{"formula": "(010)-oriented Y₅SiSe₅ surface", "sg": "C2/m, monoclinic", "case": "8.5 Å slab", "xc": "HSE06", "calculated band-gap energy [eV]": 0.00}